DFT results

Q: What does PBEsol ΔSCF on r²SCAN+rVV10 geometries give for a Hf atom (in C10H10ClHf; bonded to 10 C and Cl, and to O of the surface) of the adsorbed product of the step O-H* + HfCp2Cl2 → O-Hf(C5H5)2Cl* + HCl on hydroxylated monoclinic HfO2(-111), with 2.3 terminal OH and 2.3 bridging OH per nm² (coverage 0.76 per nm²) (remark: its lab check passed, but had no case like this; its calibration, in a metal, may not carry over; the product may have lower forms; less sure for a transition metal in a compound)?
A: The Hf 4f7/2 core ionization energy (relative to the vacuum level of the surface with no adsorbate, calibrated using one experimental peak) is 21.13 eV.